monoclinic RbUO3Cl (1 0 1) (#11), Cl (out of UCl) termination above O, U (out of UCl) and O, from the bulk band edges by r²SCAN => E_vac − E_CBM 5.42 eV
tetragonal ZnSiSb2 (1 0 1) (#122), a half-occupied layer of Sb termination above Zn, Sb and Si, from the bulk band edges by r2SCAN+rVV10 => E_vac − E_CBM 3.58 eV
monoclinic KYb(BH4)4 (0 1 0) (#15), 2 H termination above 2 H, a half-occupied layer of H, 2 B and 2 H, from the bulk band edges by r²SCAN => E_vac − E_CBM 7.52 eV
fluorite-type cobalt(II) fluoride (1 1 0), CoF2 termination above CoF2, from the bulk band edges by HSE => E_vac − E_CBM 1.73 eV
monoclinic CuNbO3 (1 0 0) (#14), O termination above CuNbO, from the bulk band edges by r²SCAN => E_vac − E_CBM 4.50 eV
trigonal AlSiSe3 (10-13) (#162), Se termination above Se, a half-occupied layer of Si, Se, Al, Se and Se, from the bulk band edges by r2SCAN+rVV10 => E_vac − E_CBM 3.98 eV
triclinic LaB2O4Cl (0 1 0) (#2), Cl termination above La, O and O, from the bulk band edges by r²SCAN => E_vac − E_CBM 2.75 eV
RbMg(CO3)F (P-62m), (11-20) surface, ending in 2 Rb over 2 O, from the bulk band edges by HSE => E_vac − E_CBM -1.42 eV